scission of chemisorbed SiH₃SiH₂SiH₂ into adsorbed SiH₃SiH₂ and adsorbed SiH₂ on CsCl-type RuSi(110) with Ru/Si termination by harmonic transition-state theory on optB88-vdW//rev-vdW-DF2 (remark: the same calculation in rev-vdW-DF2 missed its lab check on barriers; a bond is so stretched that an adsorbate may be little more than its pieces; the barrier may be too low, as DFT didn't follow the whole path) => log10 of the backward rate constant in site⁻¹ s⁻¹ at 300 °C and unit coverages 7.0
hydrogenated amorphous carbon (a-C:H) with 36% H (modelled as C96H54), one Xe atom, at one cell's bottleneck, centred 1.63 Å from the nearest atom of the undisturbed glass, closest contact Xe to H 2.22 Å by r²SCAN on r²SCAN+rVV10 geometries (remark: not checked against measurements; the glass is a bond-switching model) => permeation energy barrier ΔE_perm (top of the easiest pathway through the glass, with the free gas as zero) 4.12 eV, percolation barrier for diffusion through the glass, measured from the deepest site 4.15 eV
interstitial O in amorphous In-Ga-Zn-O with an In:Ga:Zn atomic ratio of 2:1:2, EF = E_CBM, μ_O = ½E(O₂), peroxide site, bond lengths at q = 0: O(1)–Ga 2.05 Å, O(1)–In 2.24 Å, O(2)–Ga 1.91 Å, O(2)–In 2.21 Å by HISS (remark: a learned potential made the glass; not checked against measurements, and a related check on crystals missed; one site in one model) => ΔEf (charge 0) 1.05 eV, ΔEf (charge -2) -1.32 eV
O vacancy in an m-HfO₂(010) stack contacted on both sides by Mo(110) electrodes, within the monoclinic HfO₂ layer, d = 4.0 Å from the electrode's outermost plane, interface 1, 4 Hf neighbours, 9.4×10¹³ cm^-2 by LAK (remark: one site in one model; only its sign was checked against measurements) => shift in electron barrier height (positive if the EWF increases) 0.00 eV